HfAuZn (space group P-6m2) was studied in PET-OMat-S (machine-learned potential), where its elastic stiffness coefficient c44 equals 31.71 GPa, its ν_H equals 0.336, its longitudinal sound velocity v_l (polycrystalline) equals 3.665 km s⁻¹, its transverse sound velocity v_t of the polycrystalline aggregate equals 1.820 km s⁻¹ and its Debye temperature derived from elastic moduli equals 233.0 K.